Calculated properties

Calculations on the (101) surface of WRh [P4/mmm] (4.5 Å film) with r²SCAN yield a density of states within about 0.2 eV of the Fermi level of 1.026 states/eV per atom.
Calculations on CaNiAsN [P4/nmm] with HSE yield a density of states within about 0.2 eV of the Fermi level of 0.331 states/eV per atom.
With GGA-PBEsol, we obtain for a (311)-oriented L12 TiCo3 surface (film 4.3 angstroms in thickness) (remark: doubtful) a density of states within about 0.2 eV of the Fermi level of 1.151 states/eV per atom, a spin polarisation near the Fermi level of -58.29 % and a largest spin moment on one atom of 1.523 μB.
Calculations on a (001) surface slab of Ta3Mo (approximately 11 Å thick, {332} in cubic notation, with hafnium replacing the outermost tantalum) with r²SCAN yield a density of states within about 0.2 eV of the Fermi level of 0.911 states/eV per atom.
Calculations on a (010)-oriented Sr2Ag2In surface [C2/c] (film 12.2 angstroms in thickness) with r²SCAN yield a density of states within about 0.2 eV of the Fermi level of 0.704 states/eV per atom.
With rVV10, we obtain for a two-dimensional crystal of OsOF3 [Cmcm] (2 ML) (remark: doubtful) a density of states within about 0.2 eV of the Fermi level of 0.162 states/eV per atom.
Calculations on a (10-10)-oriented Mg2Ga surface [R32] (film 9.2 angstroms in thickness) with AM05 yield a density of states within about 0.2 eV of the Fermi level of 0.384 states/eV per atom.
Calculations on a (010)-oriented NbW3Mo8 surface [Cmmm] (film 14.1 angstroms in thickness) with r²SCAN yield a density of states within about 0.2 eV of the Fermi level of 0.687 states/eV per atom.
With BLYP, we obtain for a (10-10) surface slab of La6AlSb2 (thickness ≈ 7 Å, indices referred to the ordered cell) a density of states within about 0.2 eV of the Fermi level of 1.525 states/eV per atom.
With MS-B86bl, we obtain for the (100) surface of NbPt3 [Pmmn] (6.8 Å film) a density of states within about 0.2 eV of the Fermi level of 0.485 states/eV per atom.
Calculations on a (110)-oriented MnP-type platinum silicide surface (film 6.1 angstroms in thickness) with r²SCAN yield a density of states within about 0.2 eV of the Fermi level of 0.348 states/eV per atom.
Calculations on a (100)-oriented YTiIr2Al surface [I-4m2] (film 8.0 angstroms in thickness) with optB86b-vdW yield a density of states within about 0.2 eV of the Fermi level of 0.854 states/eV per atom.
Calculations on a (10-10)-oriented Sc2ZrN3 surface [P-3m1] (film 11.0 angstroms in thickness) with r2SCAN+SOC yield a density of states within about 0.2 eV of the Fermi level of 0.203 states/eV per atom.
Calculations on ZrIr2In [I4/mmm] with HSE yield a density of states within about 0.2 eV of the Fermi level of 0.199 states/eV per atom and a mean Fermi velocity of 9.911 10⁵ m/s.
Calculations on a (100)-oriented LaPdGe2Si surface [I4mm] (film 4.4 angstroms in thickness) with r²SCAN (remark: doubtful) yield a density of states within about 0.2 eV of the Fermi level of 0.471 states/eV per atom.
Calculations on a (001)-oriented MgIrO4 surface [P21/c] (film 5.0 angstroms in thickness) with GGA-PBEsol yield a density of states within about 0.2 eV of the Fermi level of 0.904 states/eV per atom.